{"formula": "CeSi3", "sg": "Pm-3m", "xc": "r²SCAN", "magnetization M [μB/atom]": 0.00}
{"formula": "Cs2HfO3", "sg": "Cmcm", "xc": "HSE", "magnetization M [μB/atom]": 0.00}
{"formula": "Cl3P", "sg": "Pnma", "xc": "r2SCAN+D4", "magnetization M [μB/atom]": 0.00}
{"formula": "Mn16O31", "sg": "Amm2", "xc": "r2SCAN+U", "remark": "the magnetic order is undecided", "magnetization M [μB/atom]": 0.09}
{"formula": "CoO3Rb2", "sg": "C2/m", "xc": "r2SCAN+rVV10", "magnetization M [μB/atom]": 0.00}
{"formula": "HHfNO", "sg": "Pnma", "xc": "r2SCAN+D4", "magnetization M [μB/atom]": 0.00}
{"formula": "CaF2", "sg": "Fm-3m", "xc": "r²SCAN", "magnetization M [μB/atom]": 0.00}
{"formula": "Cl3Cr2PSe3", "sg": "Cc", "xc": "GGA-PBE", "magnetization M [μB/atom]": 0.67}
{"formula": "Be2I5Tl", "sg": "P31m", "xc": "GGA-PBE", "magnetization M [μB/atom]": 0.00}
{"formula": "F4Hf", "sg": "Pnma", "xc": "r²SCAN", "magnetization M [μB/atom]": 0.00}
{"formula": "K4O3", "sg": "P4/mbm", "xc": "GGA-PBE", "magnetization M [μB/atom]": 0.00}
{"formula": "EuH3O3", "sg": "Pmn2_1", "xc": "r2SCAN+rVV10", "magnetization M [μB/atom]": 0.00}
{"formula": "NSeU", "sg": "P4/nmm", "xc": "r2SCAN+rVV10", "magnetization M [μB/atom]": 0.33}
{"formula": "AlBaN3Np", "sg": "Cmcm", "xc": "r²SCAN", "magnetization M [μB/atom]": 0.00}
{"formula": "Br6Fe2Mg", "sg": "Pnnm", "xc": "r2SCAN+U+rVV10", "magnetization M [μB/atom]": 0.00}
{"formula": "NaSrBiF6", "sg": "P3", "xc": "HSE", "magnetization M [μB/atom]": 0.00}
{"formula": "AuBaP", "sg": "P-6m2", "xc": "r²SCAN", "magnetization M [μB/atom]": 0.00}
{"formula": "BaBiNa", "sg": "F-43m", "xc": "r2SCAN+rVV10", "magnetization M [μB/atom]": 0.00}
{"formula": "Br3NiRb", "sg": "P6_3/mmc", "xc": "r2SCAN+rVV10", "magnetization M [μB/atom]": 0.00}
{"formula": "CaFeP2", "sg": "Cccm", "xc": "r²SCAN", "magnetization M [μB/atom]": 0.00}
{"formula": "F2O4ThY2", "sg": "P-3m1", "xc": "r²SCAN", "magnetization M [μB/atom]": 0.00}
{"formula": "monoclinic KClO3", "sg": "P21/m", "xc": "vdW-DF-cx", "magnetization M [μB/atom]": 0.00}
{"formula": "MgO6Pb2Te", "sg": "Fm-3m", "xc": "r2SCANh", "magnetization M [μB/atom]": 0.00}
{"formula": "Au2Ba", "sg": "Pnma", "xc": "GGA-PBE", "magnetization M [μB/atom]": 0.00}